First-principles data

HSE run on Hg2MgCd5Te8 (Pm) finished: harmonic average of the effective mass of holes over crystal directions = 0.193 m₀
optB86b-vdW run on Co2ZnGe (P4/mmm) finished: electronic DOS in a window of about ±0.2 eV centered on the Fermi energy = 0.611 states/eV per atom, Fermi velocity averaged over the Fermi surface = 2.604 10⁵ m/s
r2SCAN+D3(BJ)+SOC run on Cs2ZnSnTe4 (I-42m) finished: harmonic average of the effective mass of holes over crystal directions = 0.469 m₀
r²SCAN run on Ti3Nb2Ru5 (P4/mmm), (110) surface plane, d_slab = 4.3 Å finished: mean nearest-neighbour distance = 2.535 Å, film thickness (nucleus to nucleus) = 2.236 Å, min. internuclear distance = 2.505 Å
HSE run on khatyrkite (Al2Cu), Li atom occupying an Al lattice site, 25% Li substitution finished: electronic DOS in a window of about ±0.4 eV centered on the Fermi energy = 0.247 states/eV per atom
GGA-PBEsol run on NbMn4P2 (P4_2/mnm), (100) surface plane, d_slab = 13.4 Å (remark: doubtful) finished: work function = 4.2 eV
r²SCAN run on VAu8 (I4/mmm), (110) surface plane, d_slab = 6.2 Å (remark: not the ground state) finished: E_surf = 0.9 J/m^2
HSE run on HgIn2PbCl4 (C2/m) finished: min. internuclear distance = 2.904 Å
r²SCAN run on KAcSeTe (R3m), neutral missing Te atom, calculated in a cell of 28 atoms finished: avg. 1NN radial relaxation around the defect (+ outward, − inward) = -0.047 Å, maximum host-atom displacement Δr_max = 0.104 Å
PET-OMat-S (machine-learned potential) run on Ti5Co6Cu (Immm), (001) surface plane, d_slab = 12.1 Å finished: E_surf = 2.0 J/m^2
DFT-LDA run on Os2O2Br3Cl (C2) finished: formation energy referenced to the Immm phases of OsOCl2 and OsOBr2 = 4.222 meV atom⁻¹
r²SCAN run on CaLaRh4In2 (P-6m2), neutral La-on-In antisite, 32-atom cell finished: avg. 1NN radial relaxation around the defect (+ outward, − inward) = 0.027 Å, maximum host-atom displacement Δr_max = 0.348 Å